Calculated properties

According to DFT-r2SCAN, Ta2Al [I4/mcm] has a weighted surface energy γ̄ (Wulff shape) of 2.45 J m⁻², a relative area of the most exposed facet family in the Wulff construction of 31 %, a flatness of the minimum-surface-energy crystal shape of 1, an equilibrium crystal shape (ECS) elongation of 1.01, a sphericity (Wulff construction) of 0.97 and a formation energy of a 5 nm nanoparticle of 0.116 eV atom⁻¹.
According to DFT-PBEsol, Ga2BiTe [P4/mmm] (face: (1 0 4)) has a weighted surface energy γ̄ (Wulff shape) of 0.33 J m⁻², a flatness of the minimum-surface-energy crystal shape of 1, an equilibrium crystal shape (ECS) elongation of 1.01, a formation energy of a 5 nm nanoparticle of 0.019 eV atom⁻¹ and an A({104})/A_total from the Wulff construction of 0.0 %.
At the DFT-r2SCAN level, CuNbTe2 [P21/m] shows a weighted surface energy γ̄ (Wulff shape) of 0.37 J m⁻², a relative area of the most exposed facet family in the Wulff construction of 56 %, a flatness of the minimum-surface-energy crystal shape of 2.4, an equilibrium crystal shape (ECS) elongation of 1.16, a sphericity (Wulff construction) of 0.76 and a formation energy of a 5 nm nanoparticle of -0.318 eV atom⁻¹.
At the r2SCAN+rVV10 level, Sc2S [R-3m] shows a weighted surface energy γ̄ (Wulff shape) of 1.031 J m⁻², a relative area of the most exposed facet family in the Wulff construction of 84 %, a flatness of the minimum-surface-energy crystal shape of 1, an equilibrium crystal shape (ECS) elongation of 1 and a formation energy of a 5 nm nanoparticle of -1.208 eV atom⁻¹.
At the r2SCAN+rVV10 level, Bi8Se3 [R-3m] shows a weighted surface energy γ̄ (Wulff shape) of 0.39 J m⁻², a relative area of the most exposed facet family in the Wulff construction of 45 %, a flatness of the minimum-surface-energy crystal shape of 1.84, an equilibrium crystal shape (ECS) elongation of 1 and a formation energy of a 5 nm nanoparticle of -0.077 eV atom⁻¹.
At the DFT-r2SCAN level, Hf2Ta2C3 [R-3m] shows a weighted surface energy γ̄ (Wulff shape) of 2.17 J m⁻², a relative area of the most exposed facet family in the Wulff construction of 93 %, a flatness of the minimum-surface-energy crystal shape of 1, an equilibrium crystal shape (ECS) elongation of 1.07, a sphericity (Wulff construction) of 0.82 and a formation energy of a 5 nm nanoparticle of -0.658 eV atom⁻¹.
At the DFT-r2SCAN level, Sc3ZrN4 [Pm-3m] shows a weighted surface energy γ̄ (Wulff shape) of 1.47 J m⁻², a relative area of the most exposed facet family in the Wulff construction of 100 %, a flatness of the minimum-surface-energy crystal shape of 1, an equilibrium crystal shape (ECS) elongation of 1, a sphericity (Wulff construction) of 0.81 and a formation energy of a 5 nm nanoparticle of -2.009 eV atom⁻¹.
At the DFT-r2SCAN level, YZrGa3 [Cmmm] (remark: with most of the surface rearranged) shows a weighted surface energy γ̄ (Wulff shape) of 0.926 J m⁻², a relative area of the most exposed facet family in the Wulff construction of 47 %, a flatness of the minimum-surface-energy crystal shape of 2.06, an equilibrium crystal shape (ECS) elongation of 1.02, a sphericity (Wulff construction) of 0.83 and a formation energy of a 5 nm nanoparticle of -0.432 eV atom⁻¹.
At the DFT-r2SCAN level, ZrTc [Pm-3m] (remark: with most of the surface rearranged) shows a weighted surface energy γ̄ (Wulff shape) of 2.32 J m⁻², a relative area of the most exposed facet family in the Wulff construction of 74 %, a flatness of the minimum-surface-energy crystal shape of 1, an equilibrium crystal shape (ECS) elongation of 1, a sphericity (Wulff construction) of 0.97 and a formation energy of a 5 nm nanoparticle of -0.084 eV atom⁻¹.
According to r2SCAN+rVV10, K4Zn3F10 [I4/mmm] has a weighted surface energy γ̄ (Wulff shape) of 0.46 J m⁻², a relative area of the most exposed facet family in the Wulff construction of 50 %, a flatness of the minimum-surface-energy crystal shape of 1.814, an equilibrium crystal shape (ECS) elongation of 1, a sphericity (Wulff construction) of 0.80 and a formation energy of a 5 nm nanoparticle of -2.831 eV atom⁻¹.
According to DFT-r2SCAN, HfZrCu2Ga2 [Pmc21] has a weighted surface energy γ̄ (Wulff shape) of 1.81 J m⁻², a relative area of the most exposed facet family in the Wulff construction of 38 %, a flatness of the minimum-surface-energy crystal shape of 1.13, an equilibrium crystal shape (ECS) elongation of 1.04, a sphericity (Wulff construction) of 0.95 and a formation energy of a 5 nm nanoparticle of -0.243 eV atom⁻¹.
At the r2SCAN+rVV10 level, HoCoGa3Ge [I4/mmm] (remark: with most of the surface rearranged) shows a weighted surface energy γ̄ (Wulff shape) of 1.12 J m⁻² and an equilibrium crystal shape (ECS) elongation of 1.